Simulation summary

Calculations on Rb2PtS2 (No. 71) with r2SCAN+rVV10 yield an electron effective mass of 0.86 m_0.
Calculations on manganese aluminum germanide (No. 8) with DFT (r2SCAN) yield a C44 of 86.3 GPa, a C55 of 81.7 GPa, a C66 of 93.1 GPa, a C15 of -15.6 GPa, a C25 of -10.8 GPa and a C35 of 12.1 GPa.
With r2SCAN shifted to the HSE06 gap, we obtain for Y5O4(TeO3)2Br3 (No. 12) a n(0) of 2.01, a high-frequency dielectric constant of 4.05, a 589 nm refractive index of 2.06, a long-wavelength birefringence of 0.086, a birefringence (λ = 589 nm) of 0.096 and a reciprocal dispersive power of 28.
With hybrid DFT (HSE06), we obtain for Ba3SmRu2O9 (No. 194) (remark: 4f levels left out) a calculated band-gap energy of 1.46 eV.